| Formula | Symmetry | Method | Result |
|---|---|---|---|
| TaNb<sub>2</sub> | Cmmm, No. 65 | r2SCAN | hyperbolic bandwidth 0.00 eV; average interband contribution to Im(ε) in the 800–2500 nm range 13 |
| Ba<sub>3</sub>Sr<sub>4</sub>(BO<sub>3</sub>)<sub>3</sub>F<sub>5</sub> | P6<sub>3</sub>mc, No. 186 | r2SCAN with spin–orbit coupling | r2SCAN E<sub>g</sub> w/ SOC 5.05 eV |